{"compound": "Ti3Pd2(110)", "space_group": "P4/mmm", "system": "slab thickness = 8.0 Å", "method": "DFT (r2SCAN)", "remark": "doubtful: two programs disagree under PBEsol", "largest spin moment on one atom [μB]": 1.357}
{"compound": "Ba2Ta2O7(110)", "space_group": "C2/m", "system": "slab thickness = 12.4 Å", "method": "hybrid DFT (HSE06)", "surface energy [J/m²]": 0.42}
{"compound": "NaCdAs(001)", "space_group": "Pnma", "system": "slab thickness = 8.0 Å", "method": "DFT (r2SCAN)", "electron affinity [eV]": 2.77}
{"compound": "ZrTiPd2Cu2Al2", "space_group": "P-4m2", "system": "vanadium incorporated on the titanium sublattice, 1/4 substitution", "method": "DFT (r2SCAN)", "substitution energy [eV]": 1.14}
{"compound": "Na3Ba3As2Bi", "system": "(10-10) film, about 7 Å thick (on the ordered crystal's own axes)", "method": "HISS", "ionization energy [eV]": 2.42}
{"compound": "LiUO3", "space_group": "R3c", "system": "(11-20) surface, 8.1 Å film", "method": "DFT (PBEsol)", "magnetic moment [μB per atom]": 0.20}
{"compound": "ScIrCoGa(110)", "space_group": "F-43m", "system": "slab thickness = 10.7 Å", "method": "DFT (r2SCAN)", "remark": "doubtful", "magnetic moment [μB per atom]": 0.15}
{"compound": "CdNiF4(100)", "space_group": "Cmmm", "system": "slab thickness = 10.4 Å", "method": "PBEsol+DMFT", "largest lasting moment of a d shell in the paramagnet [μB]": 1.943, "largest instantaneous moment of a d shell [μB]": 1.958}